Computed values

hexagonal Mg2ZnN2 in No. 194
functional: DFT-r2SCAN
G: 79 GPa
E: 197 GPa

rhombohedral SnGeTe2 in No. 160
functional: Boltzmann equation in r2SCAN+rVV10
wave-like tunneling fraction of the lattice thermal conductivity at 300 K from the Boltzmann transport equation with r2SCAN: 1.00 %
κ_ph anisotropy ratio (max/min, 300 K, r2SCAN-BTE): 7.40
κ_lat along the lowest-conductivity axis (T = 300 K, BTE, r²SCAN): 0.62 W/m-K
r2SCAN BTE mode-averaged phonon linewidth normalized by frequency at 300 K: 1.60 %
BTE-calculated mean phonon thermal conductivity κ_ph at 300 K using the r²SCAN functional: 3.28 W/m-K

TbNi4Au in F-43m
functional: r2SCAN, for the best-conducting or the mean polarisation
remark: above a zero of ε1 at 0.64 eV that is too damped to count
energy ħω_pl of the lowest plasma resonance (highest-conductivity or mean polarisation): 10.58 eV

monoclinic CsInP in No. 12
functional: DFT-r2SCAN
formation enthalpy: -0.54 eV per atom